[DFT-r2SCAN] germanium telluride (GeTe) (R3m), polar rhombohedral structure, in compression along [10-10], other stresses relaxed (remark: not checked against measurements; the functionals may not fail in the same way; in r2SCAN an instability sets in before the peak): theoretical compressive strength at the first true-stress peak = 8.82 GPa, engineering compression strain ε_peak corresponding to the peak stress = 21.7 %, theoretical strength as a fraction of the modulus of elasticity E = 0.136